DFT results

compound & symmetry & case & measured & method & remark & result \\
\hline
Hg2MgSeTe2 & I-4m2 & (100) surface, 4.6 Å film & - & rSCAN & - & electron affinity 4.25 eV \\
Sb$_4$S$_3$Te$_3$ & Cm & atomically thin sheet, layer count 1 & - & MACE-MPA-0+D3(BJ) (machine-learned potential) & - & energy of cleavage 0.46 J m⁻² \\
MoSi2-type Ti$_2$Zn & - & (110) surface, 6.4 Å slab & - & DFT (PBE) & - & average nearest-neighbor distance ⟨d$_{NN}$⟩ 2.699 Å; extent of the slab's atomic coordinates along the surface normal 4.376 Å; minimum atomic pair distance r$_{min}$ 2.651 Å \\
ordered Al$_{0.5}$In$_{0.5}$GaNAs & Pmm2 & - & - & SCAN & - & DOS within ~0.4 eV of E$_F$ 0.117 states/eV per atom \\
TaTiAl$_8$ & P2/m & lead-for-aluminum substitution (site 1 of 4), substituted fraction x = 1/32 & - & revPBE & - & DOS within ~0.4 eV of E$_F$ 0.525 states/eV per atom \\
GaAl$_2$PAs$_2$ & P3m1 & (11-20) surface, 5.9 Å slab & - & DFT (PBEsol) & - & surface energy per unit area 0.87 J m⁻² \\
SrFe$_2$As$_2$ & I4/mmm & - & - & DFT (PBE) & doubtful & DOS within ~0.4 eV of E$_F$ 0.748 states/eV per atom \\
NiPdSi$_2$ & Pmn2$_1$ & (100) surface, 10.2 Å slab & - & DFT (PBEsol) & - & average nearest-neighbor distance ⟨d$_{NN}$⟩ 2.297 Å; extent of the slab's atomic coordinates along the surface normal 8.384 Å; minimum atomic pair distance r$_{min}$ 2.204 Å \\
MgZn$_4$O$_5$ & Cm & neutral missing zinc atom (site 3 of 4), 30 atoms per supercell, pure elements as reference & - & DFT-LDA & doubtful: it includes the strain energy of another functional's geometry & defect formation energy 6.03 eV \\
Sn$_2$S$_2$SeTe & P3m1 & neutral antisite sulfur on the tin sublattice (next to 3 Se and 3 Te), biaxially strained by -0.75% in the (0001) plane (ordered-cell indices), supercell of 24 atoms & - & PBE+D3(BJ) & - & average displacement of first-nearest-neighbor atoms away from the defect site -0.121 Å; displacement d$_{max}$ of the most displaced host atom 0.171 Å \\
InAl$_2$P$_2$As & Imm2 & (100) surface, 6.0 Å slab & - & DFT (PBE) & doubtful: it includes the strain energy of another functional's geometry & surface energy per unit area 0.77 J m⁻² \\
TiNbGa$_2$ & Pmmm & (110) surface, 4.5 Å slab & - & MACE-MPA-0 (machine-learned potential) & - & surface energy per unit area 1.48 J m⁻² \\
BaCd$_2$CSe & P3m1 & neutral missing cadmium atom (3-fold site), biaxially strained by -1% in the (0001) plane (ordered-cell indices), supercell of 30 atoms, chemical potentials of the pure elements & - & DFT (PBE) & - & defect formation energy 1.24 eV \\
Sn$_2$GeTe$_4$Se$_2$ & - & atomically thin sheet & - & DFT (PBEsol) & - & electron work function 5.16 eV \\
PdTaNbS$_6$ & Cm & atomically thin sheet, thickness of 2 layers & - & r2SCAN+rVV10 & - & DOS within ~0.2 eV of E$_F$ 0.125 states/eV per atom \\
InP & - & (110) slab, thickness ~8 Å, Sb replacing the outermost P atoms & - & DFT (PBEsol) & - & ionization potential (IP) 4.32 eV \\
NiAs-type NiBi & - & (10-10) surface, 7.1 Å slab & - & DFT (r2SCAN) & doubtful: it includes the strain energy of another functional's geometry & surface energy per unit area 0.76 J m⁻² \\
Sc$_2$TiSiO$_7$ & Cm & neutral missing oxygen atom (site 4 of 5), 33 atoms per supercell, pure elements as reference & - & SevenNet-0 (machine-learned potential) & - & defect formation energy 6.57 eV \\
Pb4SnSe5 & R-3m & As substituting for Se (site 2 of 3), 1 in 20 & - & DFT (r2SCAN) & doubtful: it includes the strain energy of another functional's geometry & substitutional energy 1.52 eV \\
clausthalite (PbSe) & - & (110) surface, 11.0 Å slab & PbSe (Fm-3m): electron affinity 4.2 eV & WC & - & electron affinity 4.28 eV \\
RbO & Immm & (100) surface, 6.2 Å film & - & DFT (PBEsol) & - & surface energy per unit area 0.44 J m⁻² \\
In$_4$AlP$_5$ & R3m & (11-20) surface, 8.3 Å slab & - & DFT (PBEsol) & - & electron affinity 3.99 eV \\
Ga$_3$Al$_3$P$_2$As$_4$ & P3m1 & - & - & SevenNet-l3i5 (machine-learned potential) & - & bulk modulus B 67 GPa \\
YSc$_3$InN$_5$ & I4mm & - & - & PET-OMat-S+D3(BJ) (machine-learned potential) & - & bulk modulus B 184 GPa \\
CoNiCuPd & Pmm2 & - & - & DFT (PBE) & - & average distance between Pd and its 12 nearest neighbours 2.631 Å \\
TaGe2 & P6222 & (0001) surface, 6.8 Å film & - & rSCAN & doubtful: it includes the strain energy of another functional's geometry & surface energy per unit area 1.88 J m⁻² \\
IrCoSi$_2$ & P2$_1$ & (001) surface, 13.7 Å slab & - & DFT (PBEsol) & - & electron work function 4.69 eV \\
SnSi2Ge3 & P3m1 & neutral Ge-on-Sn antisite, 24-atom cell & - & DFT (r2SCAN) & - & DOS within ~0.4 eV of E$_F$ 0.042 states/eV per atom \\
rock-salt NaBr & Fm-3m & (001) surface, 11.9 Å film & surface energy 0.178 J/m² ((001) face, extrapolated to 0 K, cleavage or contact angle) & DFT (PBEsol) & - & surface energy per unit area 0.14 J m⁻² \\
BiSbSe$_3$ & Cm & atomically thin sheet, layer count 1 & - & r2SCAN+rVV10 & doubtful & electron affinity 4.91 eV \\
GeSi$_5$P$_2$N$_6$ & Pm & - & - & DFT (PBE) & doubtful: the cell and its end members may not have kept one structure & mixing enthalpy with respect to Pm GeSi$_5$N$_8$ and Pm GeSi$_5$P$_8$ 157.9 meV/atom \\
Sn$_5$Ge$_2$Si$_3$ & R3m & - & - & DFT (PBEsol) & - & DOS within ~0.4 eV of E$_F$ 0.171 states/eV per atom \\